DFT results

a shorted capacitor of polar (Pca21) ZrO2 (001) between Mo(110) electrodes, 8 cation planes thick, bcc Mo strained to fit the film, abrupt single-domain model, polarization counted from cubic fluorite, with 1/2 O added and 1/2 H added for each outermost cation at its top interface, polarized toward the top interface / r2SCAN+rVV10 (remark: not checked against measurements) / normal component of the zero-field polarization for the geometry of the film's central layers, measured from centrosymmetric cubic fluorite 52.8 μC/cm2 / D (mid-film) 52.5 μC/cm2 / out-of-plane strain at the film center relative to bulk with the same in-plane lattice parameters 0.0 % / mean bulk cation–anion polar displacement along the out-of-plane direction 0.29 Å
ferroelectric t-PbZr0.5Ti0.5O3(001) (P4mm) between (001)-oriented platinum plates with no voltage across them, 16 cation planes thick, ending in (Zr,Ti)O2 below and PbO above, ordered alloy, fcc Pt strained to fit the film, abrupt single-domain model, polarized away from the top interface / r2SCAN+rVV10 (remark: not checked against measurements) / OOP polarization at E = 0 for the atomic configuration at the center of the film 76.9 μC/cm2 / D (mid-film) 75.0 μC/cm2 / out-of-plane strain at the film center relative to bulk with the same in-plane lattice parameters -0.6 % / mean bulk cation–anion polar displacement along the out-of-plane direction 0.42 Å
RuO2/o-Hf0.5Zr0.5O2/RuO2 stack in short circuit ((001)-oriented Pca2_1 film, O-terminated (100) electrodes), 8 cation planes thick, ordered alloy, rutile RuO2 strained to fit the film, abrupt single-domain model, polarization counted from cubic fluorite, with 1 O added for each outermost cation at its top interface, polarized away from the top interface / r2SCAN+rVV10 (remark: not checked against measurements) / normal component of the zero-field polarization for the geometry of the film's central layers, measured from centrosymmetric cubic fluorite 33.5 μC/cm2 / out-of-plane strain at the film center relative to bulk with the same in-plane lattice parameters 0.5 % / mean bulk cation–anion polar displacement along the out-of-plane direction 0.29 Å
a shorted capacitor of polar (Pca21) Hf0.5Zr0.5O2 (111) between Ru(0001) electrodes, 6 cation planes thick, ordered alloy, hcp Ru strained to fit the film, abrupt single-domain model, polarization counted from cubic fluorite, with Mo in place of the metal of the electrode's first plane at its top interface, polarized toward the top interface / r2SCAN+rVV10 (remark: not checked against measurements) / normal component of the zero-field polarization for the geometry of the film's central layers, measured from centrosymmetric cubic fluorite 26.9 μC/cm2 / D (mid-film) 25.4 μC/cm2 / out-of-plane strain at the film center relative to bulk with the same in-plane lattice parameters 0.2 % / mean bulk cation–anion polar displacement along the out-of-plane direction 0.17 Å
a shorted capacitor of polar (Pca21) HfO2 (001) between Zr(0001) electrodes, 8 cation planes thick, hcp Zr strained to fit the film, abrupt single-domain model, polarization counted from cubic fluorite / r2SCAN+rVV10 (remark: not checked against measurements; the electrode is strained by up to 7.1%; an electrode reconstructed) / normal component of the zero-field polarization for the geometry of the film's central layers, measured from centrosymmetric cubic fluorite 57.1 μC/cm2 / D (mid-film) 57.7 μC/cm2 / out-of-plane strain at the film center relative to bulk with the same in-plane lattice parameters -0.1 %
wurtzite-phase AlN(0001) film with top and bottom TiC(110) electrodes shorted together, t = 8 cation layers, B1 TiC strain-matched to the film, single-domain state / r2SCAN+rVV10 (remark: not checked against measurements; an electrode reconstructed; an interface reacted) / out-of-plane polarization change ΔPz from the layered hexagonal phase to the film-center structure at zero field 133.9 μC/cm2 / D (mid-film) 132.9 μC/cm2 / out-of-plane strain at the film center relative to bulk with the same in-plane lattice parameters -0.1 %
a shorted capacitor of wurtzite Al0.67Sc0.33N (0001) between Pt(111) electrodes, 8 cation planes thick, ordered alloy with zigzag chains of the rarer cation, fcc Pt strained to fit the film, abrupt single-domain model, with Hf in place of all the outermost cations at its top interface, polarized away from the top interface / r2SCAN+rVV10 (remark: not checked against measurements) / out-of-plane polarization change ΔPz from the layered hexagonal phase to the film-center structure at zero field 101.7 μC/cm2 / D (mid-film) 100.0 μC/cm2 / out-of-plane strain at the film center relative to bulk with the same in-plane lattice parameters -0.2 % / mean bulk cation–anion polar displacement along the out-of-plane direction 0.50 Å
Mo(110)/wz-Al0.67Sc0.33N(0001)/Mo(110) heterostructure under short-circuit conditions, 8 cation planes thick, ordered alloy with zigzag chains of the rarer cation, bcc Mo strained to fit the film, abrupt single-domain model, with Pt in place of the metal of the electrode's first plane at its top interface, polarized away from the top interface / r2SCAN+rVV10 (remark: not checked against measurements; an electrode reconstructed) / out-of-plane polarization change ΔPz from the layered hexagonal phase to the film-center structure at zero field 102.8 μC/cm2 / D (mid-film) 101.2 μC/cm2 / out-of-plane strain at the film center relative to bulk with the same in-plane lattice parameters -0.3 %